Computed values

La-doped ferroelectric orthorhombic HfO2 (Pca2_1, 12.5% of cation sites) with charge-compensating vacancies on 3.12% of the O sites and the dopants successively filling adjacent cation planes perpendicular to the a axis, stress-free, Hf28La4O62 cell, uniform polarization reversal with the polar and spacer layers swapping roles by HSE06 on r2SCAN+rVV10 geometries -> calculated band gap (at the transition state) 5.50 eV
16-formula-unit rock-salt MgO supercell with 1 Al_Mg and 1 Li_Mg, lowest arrangement found, stress-free, space group I4/mmm by HSE06 on r2SCAN+rVV10 geometries (remark: not checked against measurements) -> calculated band gap 6.82 eV
antipolar o-HfO2 (Pbca) doped with 3.12 cat.% Y and with H on 1.56% of the anion sites, stress-free, one quasi-random Hf31YO63H cell by r2SCAN+rVV10 (remark: not checked against measurements) -> calculated band gap (counting any defect levels) 4.79 eV
bilayer of BiTeBr (Te-Bi-Br from the bottom) on BiTeBr (Br-Bi-Te from the bottom) in AcB AcB stacking, sites lettered from the bottom, anions in capitals by LDA (remark: not checked against measurements) -> calculated band gap 0.98 eV
Sr/Sn co-doped rocksalt GaN with 4.17% Sr and 4.17% Sn on the cation sites, stress-free, one quasi-random Ga44Sr2Sn2N48 cell by HSE06 on r2SCAN+rVV10 geometries (remark: this method missed its lab check) -> calculated band gap (counting any defect levels) 1.60 eV
polar orthorhombic (Pca21) HfO2 with Sc on 6.25% of the cation sites and P on 6.25% of the cation sites, stress-free, one quasi-random Hf28Sc2P2O64 cell, lowest unconstrained path found for polarization reversal in 32 formula units by HSE06 on r2SCAN+rVV10 geometries -> calculated band gap (at the transition state) 5.67 eV
monolayer PtSe2 on a polar monolayer of CuBiP2Se6, √3×√3 on 1×1 cells, rotated by 30°, the polar layer strained to fit, the polar layer's dipole towards PtSe2, which lies on its side with the Cu by optB86b-vdW (remark: not checked against measurements) -> calculated band gap 1.10 eV
AbC BaC-stacked antiparallel heterobilayer of MgBr2 on ZrSe2, sites lettered from the bottom, anions in capitals, strained to a common lattice by rev-vdW-DF2 (remark: not checked against measurements) -> calculated band gap 0.48 eV
wurtzite AlN with 8.33% Li and 8.33% V on the cation sublattice, stress-free, one quasi-random Al40Li4V4N48 cell by HSE06 on r2SCAN+rVV10 geometries (remark: this method missed its lab check; a structure wasn't relaxed in its final electronic state; a structure has almost no gap, so the k-mesh may be too coarse) -> calculated band gap (counting any defect levels) 0.64 eV
an antiparallel bilayer of CdI2-type ZnCl2 on PtS2 in AbC AcB stacking, sites lettered from the bottom, anions in capitals, strained to a common lattice by optB86b-vdW (remark: not checked against measurements) -> calculated band gap 1.75 eV
perovskite-phase BaTiO3 with Na occupying 4 of the Ba sites and Nb occupying 4 of the Ti sites in 8 formula units, one quasi-random cell, stress-free, space group Cc by DD-PBE0 on r2SCAN+rVV10 geometries (remark: not checked against measurements) -> calculated band gap 3.30 eV
AlN in the zinc blende structure with P on 2.08% of anion sites, stress-free, Al48PN47 cell by HSE06 on r2SCAN+rVV10 geometries (remark: this method missed its lab check) -> calculated band gap (counting any defect levels) 3.51 eV
bilayer of MoSiGeN4 (N-Ge-N-Mo-N-Si-N from the bottom) on MoSi2N4 in AbBcBbA CbBaBbC stacking, sites lettered from the bottom, anions in capitals, strained to a common lattice by HSE06 on r2SCAN+rVV10 geometries (remark: not checked against measurements) -> calculated band gap 1.58 eV
rutile-type TiO2 with 1 Pb and 2 Ta substituted on the Ti sublattice per 16-formula-unit cell, lowest arrangement found, stress-free, space group P1 by PBEsol (remark: not checked against measurements; the rutile cell can't hold a distortion that may lower it) -> calculated band gap 0.89 eV
Pca2₁ HfO2 with 6.25% Ag on cation sites, compensated by vacancies on 4.69% of O sites, stress-free, one quasi-random Hf30Ag2O61 cell, lowest unconstrained path found for polarization reversal in 32 formula units by HSE06 on r2SCAN+rVV10 geometries -> calculated band gap (at the transition state) 4.22 eV
a 6-layer stack of WSe2 in AbA CaC AbA BcB AbA BcB stacking, sites lettered from the bottom, anions in capitals by rev-vdW-DF2 (remark: not checked against measurements) -> calculated band gap 1.02 eV
flat-held layered hexagonal Zn0.67Mg0.33O containing Se substituents on 2.08% of anion sites, stress-free, one quasi-random Zn32Mg16O47Se cell by r2SCAN (remark: the same calculation in HSE06 missed its lab check) -> calculated band gap (counting any defect levels) 1.86 eV
wurtzite AlN alloyed with Fe at 4.17% of the cation sites, stress-free, one quasi-random Al46Fe2N48 cell, lowest unconstrained path found for polarization reversal in 48 formula units by HSE06 on r2SCAN+rVV10 geometries -> calculated band gap (at the transition state) 3.56 eV
Pca2₁ Hf0.5Zr0.5O2 with 3.12% Zn on cation sites, compensated by vacancies on 1.56% of O sites, (001) film at 0% biaxial strain, one quasi-random Zr16Hf15ZnO63 cell, lowest unconstrained path found for polarization reversal in 32 formula units by HSE06 on r2SCAN+rVV10 geometries -> calculated band gap (at the transition state) 5.45 eV
a bilayer of PtSSe (Se-Pt-S from the bottom) on H-MoTe2 in AbA CbA stacking, sites lettered from the bottom, anions in capitals, strained to a common lattice by rev-vdW-DF2 with spin-orbit coupling (remark: not checked against measurements) -> calculated band gap 0.82 eV
Li/P co-doped rocksalt GaN with 12.5% Li and 12.5% P on the cation sites, stress-free, one quasi-random Ga36Li6P6N48 cell by HSE06 on r2SCAN+rVV10 geometries (remark: this method missed its lab check) -> calculated band gap (counting any defect levels) 2.24 eV
polar orthorhombic (Pca21) Hf0.5Zr0.5O2 with Sc on 12.5% of the cation sites and Mo on 6.25% of the cation sites, stress-free, one quasi-random Hf13Zr13Sc4Mo2O64 cell, uniform polarization reversal through the tetragonal structure by HSE06 on r2SCAN+rVV10 geometries -> calculated band gap (at the transition state) 3.28 eV
antipolar o-Hf0.5Zr0.5O2 (Pbca) doped with 3.12 cat.% La and with F on 1.56% of the anion sites, stress-free, one quasi-random Zr16Hf15LaO63F cell by HSE06 on r2SCAN+rVV10 geometries (remark: not checked against measurements) -> calculated band gap (counting any defect levels) 5.53 eV
orthorhombic Pca2_1 HfO2:Ca (3.12% of cation sites) with compensating vacancies on 1.56% and additional uncompensated vacancies on 3.12% of the O sites, stress-free, one quasi-random Hf31CaO61 cell, lowest unconstrained path found for polarization reversal in 32 formula units by HSE06 on r2SCAN+rVV10 geometries (remark: the saddle is unconfirmed) -> calculated band gap (at the transition state) 2.39 eV
Y/V co-substituted Pca2₁ HfO2 (Y on 6.25% of cation sites, V on 6.25% of cation sites), stress-free, one quasi-random Hf28Y2V2O64 cell, uniform polarization reversal through the tetragonal structure by HSE06 on r2SCAN+rVV10 geometries (remark: the tetragonal structure is distorted) -> calculated band gap (at the transition state) 3.53 eV
Hf0.5Zr0.5O2 (polar orthorhombic, No. 29) doped with Y on 3.12% of cation sites and H on 1.56% of anion sites, stress-free, one quasi-random Zr16Hf15YO63H cell by HSE06 on r2SCAN+rVV10 geometries (remark: not checked against measurements) -> calculated band gap (counting any defect levels) 5.67 eV
wurtzite GaN alloyed with Cr at 4.17% of the cation sites, stress-free, one quasi-random Ga46Cr2N48 cell, lowest unconstrained path found for polarization reversal in 48 formula units by HSE06 on r2SCAN+rVV10 geometries -> calculated band gap (at the transition state) 2.08 eV
Pca2₁ Hf0.5Zr0.5O2 with 12.5% Sc on cation sites, compensated by vacancies on 3.12% of O sites, (001) film at -2% biaxial strain, one quasi-random Hf14Zr14Sc4O62 cell, uniform polarization reversal through the tetragonal structure by HSE06 on r2SCAN+rVV10 geometries (remark: the polar phase is strongly distorted) -> calculated band gap (at the transition state) 5.43 eV
Y/Mo co-substituted Pca2₁ HfO2 (Y on 6.25% of cation sites, Mo on 3.12% of cation sites), stress-free, one quasi-random Hf29Y2MoO64 cell by HSE06 on r2SCAN+rVV10 geometries (remark: not checked against measurements) -> calculated band gap (counting any defect levels) 3.11 eV
antipolar orthorhombic (Pbca) ZrO2 with Zn on 6.25% of the cation sites and Mo on 6.25% of the cation sites, stress-free, one quasi-random Zr28Zn2Mo2O64 cell by HSE06 on r2SCAN+rVV10 geometries (remark: not checked against measurements) -> calculated band gap (counting any defect levels) 3.17 eV
polar orthorhombic (Pca2_1) Hf0.5Zr0.5O2, Al on 3.12% of cation sites, Sc on 3.12% of cation sites, compensating O vacancies on 1.56% of O sites, stress-free, one quasi-random Hf15Zr15AlScO63 cell by HSE06 on r2SCAN+rVV10 geometries (remark: not checked against measurements) -> calculated band gap (counting any defect levels) 5.31 eV
non-polar orthorhombic (Pbcn) HfO2 with S on 1.56% of the anion sites, stress-free, Hf32O63S cell by HSE06 on r2SCAN+rVV10 geometries (remark: not checked against measurements) -> calculated band gap (counting any defect levels) 5.39 eV